Calculated properties

gas-phase dissociative ionization e⁻ + MgCpBr → MgCp + Br⁺ + 2 e⁻ by PBE0-D3(BJ)//ωB97X-D3(BJ) (remark: not checked against measurements) -> thermochemical threshold Eth(0 K) 15.94 eV